DFT results

With SOGGA, we obtain for the (100) face of orthorhombic YMn₂PN [Cmcm] (7.1 Å thick) a DOS within ~0.2 eV of EF of 0.814 states/eV per atom, a spin polarisation in the vicinity of the Fermi level of 15.47 % and a highest spin magnetic moment among all atomic sites of 3.045 μ_B. Calculations on the (11-20) surface of Hf4SbAs2P [P-6m2] (9.4 Å film) with HSE yield a DOS within ~0.2 eV of EF of 0.428 states/eV per atom.